Computed values

Q: What does HSE03 give for a sheet of VMoO5 (-2% uniaxial strain in its plane, at right angles to a shortest lattice vector) (remark: doubtful)?
A: The magnetization M is 0.14 μB/atom.

Q: What does PBE+D3(BJ) give for tetragonal LaBiSe2Cl2 in P4mm, tetragonal?
A: The ρ_calc is 6.424 g/cm³, the mean nearest-neighbour distance is 2.851 Å, the lattice parameter along the a axis is 4.348 Å, the lattice parameter c is 7.886 Å and the average La-site bond length (9 nearest neighbors) is 3.039 Å.